Q: What does LDA on r2SCAN+rVV10 geometries give for a freestanding (0001)-oriented film of wurtzite AlN (P63mc, 7 cation layers thick) (p(2×2), +P face capped with 3 OH⁻ and −P face with 3 H⁺, 1 Y on Al sites per 33 Å², dopants in the top cation layer of the −P face) (remark: not checked against measurements; includes a lasting rearrangement of the host)?
A: The solution energy (taking up rock-salt YN and giving off wurtzite AlN) is 2.444 eV per Y.